Computed values

monoclinic hafnium oxide, aluminum–silicon complex (Al_Hf–Si_Hf), spin-1/2 center with charge 0 and roughly C1 symmetry by DD-PBE0 on HSE06 geometries (remark: a lower, rearranged state exists) => summed spin population Σρ(Al) 0.00 electrons, summed spin population Σρ(Hf) -0.02 electrons, summed spin population Σρ(O) 1.02 electrons, summed spin population Σρ(Si) -0.01 electrons
α-alumina [R-3c], fluorine–nitrogen complex (F_O–N_O), spin-1/2 center with charge +1 and roughly C1 symmetry by DD-PBE0 on HSE06 geometries => summed spin population Σρ(Al) 0.03 electrons, summed spin population Σρ(F) 0.00 electrons, summed spin population Σρ(N) 0.83 electrons, summed spin population Σρ(O) 0.14 electrons
cubic Y2O3 [Ia-3], Al on Y's site next to Ge on Y's site, charge 0, spin 1/2, on the Y site with 6 O at a mean 2.28 Å and the Y site with 6 O at a mean 2.28 Å, about C1 symmetry by PBEsol on HSE06 geometries (remark: this charge is never the stable one) => summed spin population Σρ(Al) 0.00 electrons, summed spin population Σρ(Ge) 0.44 electrons, summed spin population Σρ(O) 0.51 electrons, summed spin population Σρ(Y) 0.05 electrons
AlN (aluminum nitride), lithium–titanium complex (Li_Al–Ti_Al), 0 charge state, S = 1/2, symmetry close to Cs by PBEsol on HSE06 geometries => summed spin population Σρ(Al) 0.02 electrons, summed spin population Σρ(Li) 0.02 electrons, summed spin population Σρ(N) 0.95 electrons, summed spin population Σρ(Ti) 0.00 electrons
β-gallium oxide [C2/m], aluminum–lithium complex (Al_Ga–Li_Ga), +1 charge state, spin-3/2, at Ga sites with 4 and 6 O neighbors at average distances of 1.84 and 2.00 Å respectively, near-C1 symmetry by DD-PBE0 on HSE06 geometries (remark: the ground state is unsure) => summed spin population Σρ(Al) -0.01 electrons, summed spin population Σρ(Ga) -0.05 electrons, summed spin population Σρ(Li) -0.01 electrons, summed spin population Σρ(O) 3.06 electrons
HfZrO4 (HZO) [Pc], aluminum–tantalum complex (Al_Zr–Ta_Hf), polar orthorhombic phase, alternating Hf/Zr (001) layers, charge state +1, S = 1/2, approximately C1 symmetry by HSE06 (remark: a lower, rearranged state exists) => summed spin population Σρ(Al) -0.01 electrons, summed spin population Σρ(Hf) -0.01 electrons, summed spin population Σρ(O) 1.03 electrons, summed spin population Σρ(Ta) 0.00 electrons, summed spin population Σρ(Zr) -0.01 electrons